With PBEsol, we obtain for tetragonal Pd6YZn [P4/mmm, no. 123] a C33 of 197.1 GPa, a C44 of 80.49 GPa, a Poisson's ratio νH in the Hill approximation of 0.363, a polycrystalline P-wave velocity of 4.612 km/s, a polycrystalline shear wave velocity of 2.139 km/s and a Debye temperature from elastic constants of 287.8 K.
Calculations on hexagonal GeLa2SnZn2 [P-6m2, no. 187] with r2SCAN yield a C33 of 105.2 GPa, a C44 of 51.17 GPa, a Poisson's ratio νH in the Hill approximation of 0.214, a polycrystalline P-wave velocity of 4.547 km/s, a polycrystalline shear wave velocity of 2.742 km/s and a Debye temperature from elastic constants of 309.5 K.